Simulation summary

Task: estimate the r2SCAN+rVV10 result for Li substituting for Ga in chalcopyrite CuGaS2 [I-42d] (1 in 8).
Answer: substitutional energy 0.3 eV

Q: What does r2SCAN+rVV10 give for a tin-for-silicon substitution in Mn4V3Si [R-3m, No. 166] (1 out of 4) (remark: doubtful: it includes the strain energy of another functional's geometry)?
A: The substitutional energy is 2.5 eV.

Task: estimate the rVV10 result for an antimony-for-selenium substitution (site 3 of 3) in K2TeSe3 [P21/c, No. 14] (1 out of 12) (remark: doubtful: it includes the strain energy of another functional's geometry).
Answer: substitutional energy 0.6 eV

Q: What does TM give for Hf substituting for Sc (next to 12 Al, 3 La and 1 Sc) in LaSc3Al8 [Cm] (1 in 9) (remark: doubtful: it includes the strain energy of another functional's geometry)?
A: The substitutional energy is 0.4 eV.

Q: What does vdW-DF3-opt2 give for a sulfur-for-tellurium substitution in Sc2SbTe [P4/mmm, No. 123] (1 out of 8) (remark: doubtful: it includes the strain energy of another functional's geometry)?
A: The substitutional energy is -1.6 eV.

Q: What does PBEsol give for a zirconium-for-lanthanum substitution in In8IrLa2 [Cmmm, No. 65] (1 out of 6)?
A: The substitutional energy is 1.2 eV.

Task: estimate the WC result for an aluminum-for-indium substitution in InPt4Sr [F-43m, No. 216] (1 out of 4) (remark: doubtful: it includes the strain energy of another functional's geometry).
Answer: substitutional energy 0.2 eV

Q: What does HSE06 give for a tin-for-zirconium substitution (site 3 of 3) in Zr5HfN5 [P-1, No. 2] (1 out of 15)?
A: The substitutional energy is 5.7 eV.

Q: What does r2SCAN give for a tantalum-for-vanadium substitution (10-fold site) in NiV [Pnma, No. 62] (1 out of 16)?
A: The substitutional energy is 0.0 eV.

Task: estimate the PBEsol result for a cadmium-for-gallium substitution in GaNi2La2 [C2/c, No. 15] (1 out of 6).
Answer: substitutional energy 0.9 eV

Q: What does PBEsol give for a scandium-for-chromium substitution in rock salt chromium nitride [Fm-3m, No. 225] (1 out of 16) (remark: not the ground state)?
A: The substitutional energy is -3.3 eV.

Task: estimate the r2SCAN+SOC result for N substituting for S (site 1 of 3) in a sheet of TaWS3Se (1 in 18) (remark: doubtful: it includes the strain energy of another functional's geometry).
Answer: substitutional energy 1.6 eV